DFT results

Calculations on the (100) NpPd2Ge2 surface (I4/mmm) (slab thickness = 8.2 Å) with LDA (remark: doubtful: the result may have an error that comes from the set-up or the analysis) yield a largest atomic spin magnetic moment of 3.826 μB. Calculations on the (110) AgCu5 surface (P4/mmm) (slab thickness = 3.7 Å) with HISS yield a calculated band gap of 0.00 eV. With GW (G₀W₀@r2SCAN), we obtain for MgIn2SnO6 (R3) a calculated max. energy gap near E_F of 3.466 eV and a calculated occupied-unoccupied gap of 3.466 eV. With LAK, we obtain for a neutral Nb antisite on the Ru site in Nb6RuIn (Pm-3) (32-atom supercell, elemental reference states) (remark: doubtful: it includes the strain energy of another functional's geometry) a defect formation enthalpy ΔH_f of 1.26 eV. With HSE06, we obtain for a neutral vacant Te site (site 4 of 8) in Ge2BiSb3Te8 (Cm) (42-atom supercell, elemental reference states) (remark: doubtful: it includes the strain energy of another functional's geometry) a defect formation enthalpy ΔH_f of 1.68 eV. With SevenNet-0 (machine-learned potential), we obtain for O-site F (site 4 of 4) in MgO8Cl2 (P2_1/c) (1 out of 32) a substitutional energy of -1.00 eV. With OFR2, we obtain for Ta-site Sc (site 1 of 2) in Hf3Ta2NbC6 (P3m1) (1 out of 6) (remark: doubtful: it includes the strain energy of another functional's geometry) a substitutional energy of -0.66 eV. Calculations on the (11-20) CaHg2 surface (P6/mmm) (slab thickness = 7.3 Å) with TASK (remark: doubtful) yield a density of states within about 0.2 eV of the Fermi energy of 0.752 states/eV per atom.